First-principles data

With HSE06 on r2SCAN geometries, we obtain for Zn2SnO4 (P4122) doped with 3.1×10^21 cm^-3 Ga on Zn sites (12.5% substitution) (periodic array of neutral dopants, site beside 6 O, at the undoped r2SCAN lattice, site symmetry 2, no spin-orbit coupling) (remark: this method missed its lab check; another form is close in energy, and other methods may prefer it) a Burstein–Moss shift ΔE_BM (undoped host, rigid bands, same electron concentration) of 1.940 eV, a m*_opt (undoped host, rigid bands, same electron concentration) of 0.567 m_e and an unscreened plasma frequency ħω_p (rigid-band model of the undoped host, same electron density) of 2.74 eV. Calculations on MgZnO2 (Pmc21) with 6.25% of the Zn sites occupied by Ga (1.3×10²¹ cm⁻³) (ordered alloy, periodic array of neutral dopants, at the undoped r2SCAN lattice, no spin-orbit coupling) with r2SCAN meta-GGA (remark: the same calculation in HSE06 missed its lab check) yield a Burstein–Moss shift ΔE_BM (undoped host, rigid bands, same electron concentration) of 1.109 eV, a m*_opt (undoped host, rigid bands, same electron concentration) of 0.506 m_e and an unscreened plasma frequency ħω_p (rigid-band model of the undoped host, same electron density) of 1.90 eV. Calculations on heavily doped CdTe (F-43m) with 6.25% substitution of Te by I ([I] = 9.0×10²⁰ cm⁻³) (periodic array of neutral dopants, at the undoped r2SCAN+rVV10 lattice, no spin-orbit coupling) with TASK on r2SCAN geometries (remark: the same calculation in HSE06 missed its lab check) yield a Burstein–Moss shift ΔE_BM (undoped host, rigid bands, same electron concentration) of 1.147 eV, a m*_opt (undoped host, rigid bands, same electron concentration) of 0.421 m_e and an unscreened plasma frequency ħω_p (rigid-band model of the undoped host, same electron density) of 1.72 eV. Calculations on Zn-doped GaAlAs2 (P-4m2, 3.12% of Al sites substituted, 3.4×10²⁰ cm⁻³) (ordered alloy, periodic array of neutral dopants, at the undoped r2SCAN lattice, no spin-orbit coupling) with LAK on r2SCAN geometries (remark: the same calculation in HSE06 missed its lab check) yield an increase in the optical gap ΔE_g,opt (undoped host, rigid bands, equal hole density) of 0.153 eV, a conductivity effective mass of the undoped host with the same number of holes in the rigid-band model of 0.483 m_e and a bare plasma frequency ω_p of the pristine host under rigid-band p-type doping to the same carrier density of 0.988 eV. With r2SCAN meta-GGA, we obtain for heavily doped InSb (F-43m) with 3.12% substitution of In by Be ([Be] = 4.5×10²⁰ cm⁻³) (periodic array of neutral dopants, at the undoped r2SCAN+rVV10 lattice, no spin-orbit coupling) (remark: the same calculation in HSE06 missed its lab check) an increase in the optical gap ΔE_g,opt of 0.429 eV, a hole optical effective mass of 0.384 m_e and an unscreened free-carrier plasma energy of 1.27 eV. With TASK on r2SCAN geometries, we obtain for MgZnO2 in space group Pmc2₁ with 3.12% Ga substitution on the Zn sublattice, 6.6×10²⁰ cm⁻³ (ordered alloy, periodic array of neutral dopants, at the undoped r2SCAN lattice, no spin-orbit coupling) (remark: the same calculation in HSE06 missed its lab check) a Burstein–Moss shift ΔE_BM (undoped host, rigid bands, same electron concentration) of 0.695 eV, a m*_opt (undoped host, rigid bands, same electron concentration) of 0.459 m_e and an unscreened plasma frequency ħω_p (rigid-band model of the undoped host, same electron density) of 1.41 eV. With LAK on r2SCAN geometries, we obtain for heavily doped InSb (F-43m) with 3.12% substitution of In by Sn ([Sn] = 4.5×10²⁰ cm⁻³) (periodic array of neutral dopants, at the undoped r2SCAN+rVV10 lattice, no spin-orbit coupling) (remark: the same calculation in HSE06 missed its lab check) a Burstein–Moss shift ΔE_BM (undoped host, rigid bands, same electron concentration) of 0.936 eV, a m*_opt (undoped host, rigid bands, same electron concentration) of 0.185 m_e and an unscreened plasma frequency ħω_p (rigid-band model of the undoped host, same electron density) of 1.83 eV. Calculations on InN (P63mc) at a doping level of 2.0×10²¹ cm⁻³ (6.25% substitution of N by Se) (periodic array of neutral dopants, at the undoped r2SCAN lattice, no spin-orbit coupling) with r2SCAN meta-GGA (remark: the same calculation in HSE06 missed its lab check) yield an optical gap widening in a charged cell of the undoped host with as many extra electrons and a uniform positive background of 2.300 eV, an electron effective mass from the plasma frequency (undoped host in jellium, same n) of 0.577 m_e and an unscreened free-carrier plasma energy of the undoped crystal with as many electrons and a uniform neutralising background of 2.19 eV. Calculations on Ta-doped Zn2SnO4 (P4122) with 6.25% of the Sn sites substituted (7.7×10²⁰ cm⁻³) (periodic array of neutral dopants, at the undoped r2SCAN lattice, no spin-orbit coupling) with TASK on r2SCAN geometries (remark: the same calculation in HSE06 missed its lab check) yield a Burstein–Moss shift ΔE_BM (undoped host, rigid bands, same electron concentration) of 0.881 eV, a m*_opt (undoped host, rigid bands, same electron concentration) of 0.416 m_e and an unscreened plasma frequency ħω_p (rigid-band model of the undoped host, same electron density) of 1.60 eV. Calculations on heavily doped InGaZnO4 (R3m) in which 1.4×10²¹ tantalum atoms per cm³ replace 11.1% of the zinc atoms (crystal with Ga and Zn in separate layers, periodic array of neutral dopants, at the undoped r2SCAN lattice, site symmetry m, no spin-orbit coupling) with HSE06 on r2SCAN geometries (remark: this method missed its lab check; another form is close in energy, and other methods may prefer it) yield a Burstein–Moss shift ΔE_BM (undoped host, rigid bands, same electron concentration) of 1.902 eV, a m*_opt (undoped host, rigid bands, same electron concentration) of 0.619 m_e and an unscreened plasma frequency ħω_p (rigid-band model of the undoped host, same electron density) of 2.46 eV. With r2SCAN meta-GGA, we obtain for InN:Ge (P6_3mc, N_Ge = 4.5×10²⁰ cm⁻³, substitutional on 1.39% of the In sublattice) (periodic array of neutral dopants, at the undoped r2SCAN lattice, no spin-orbit coupling) (remark: the same calculation in HSE06 missed its lab check) an optical gap widening in a charged cell of the undoped host with as many extra electrons and a uniform positive background of 1.351 eV, an electron effective mass from the plasma frequency (undoped host in jellium, same n) of 0.334 m_e and an unscreened free-carrier plasma energy of the undoped crystal with as many electrons and a uniform neutralising background of 1.36 eV. Calculations on heavily doped GaAs (F-43m) with 1.56% substitution of Ga by Ca ([Ca] = 3.4×10²⁰ cm⁻³) (periodic array of neutral dopants, at the undoped r2SCAN lattice, no spin-orbit coupling) with TASK on r2SCAN geometries (remark: the same calculation in HSE06 missed its lab check) yield an increase in the optical gap ΔE_g,opt (undoped host, rigid bands, equal hole density) of 0.284 eV, a conductivity effective mass of the undoped host with the same number of holes in the rigid-band model of 0.385 m_e and a bare plasma frequency ω_p of the pristine host under rigid-band p-type doping to the same carrier density of 1.11 eV. Calculations on heavily doped CdTe (F-43m) with 3.12% substitution of Cd by Cu ([Cu] = 4.5×10²⁰ cm⁻³) (periodic array of neutral dopants, at the undoped r2SCAN+rVV10 lattice, no spin-orbit coupling) with TASK on r2SCAN geometries (remark: the same calculation in HSE06 missed its lab check) yield an increase in the optical gap ΔE_g,opt (undoped host, rigid bands, equal hole density) of 0.241 eV, a conductivity effective mass of the undoped host with the same number of holes in the rigid-band model of 0.619 m_e and a bare plasma frequency ω_p of the pristine host under rigid-band p-type doping to the same carrier density of 1.00 eV.